## orthorhombic ScZnGaGe in Pmmm
r2SCAN meta-GGA results
first-neighbor distance r(Sc–Ge): 2.81 Å
first-neighbor distance r(Zn–Ga): 2.81 Å

## monoclinic Ga5Al7 in C2/m
r2SCAN meta-GGA results
first-neighbor distance r(Ga–Al): 2.80 Å
minimum Al–Al interatomic distance: 2.81 Å